* AuGa5Te8 [P-42m], temperature: 600, bands: hse06, carriers: holes, doping: 19: phonons at Γ and the response to a field (r²SCAN+rVV10) static permittivity, as AMSET was given it 14.0, polar phonon's effective energy 20 meV
* LiZrNiIn [F-43m], temperature: 600, bands: hse06, carriers: holes, doping: 19: phonons at Γ and the response to a field (r²SCAN) static permittivity, as AMSET was given it 31.6, polar phonon's effective energy 29 meV